First-principles data

Crystal & Space group & System & Functional & Result \\
\hline
Ta5Al2C3 & R-3m & at 16 GPa & PBE & volume per atom 13.0 Å^3/atom \\
indium gallium aluminum phosphide (InGa4AlP6) & Cm, #8 & ε_biax = +0.5% in the (100) plane & GFN1-xTB (tight binding) & total energy per atom referenced to zero strain 0.485 meV/atom; direction-averaged in-plane stress σ_ip (positive for tension) 0.690 GPa \\
Te2MoO9 & Cmmm, #65 & - & PET-OMat-S (machine-learned potential) & lowest ω_opt(Γ) (< 0 if imaginary) -334.6 1/cm \\
Mn-Fe-Co-Ni compound MnFeCoNi & Pmmm, #47 & - & PBEsol & lowest ω_opt(Γ) (< 0 if imaginary) 153.5 1/cm \\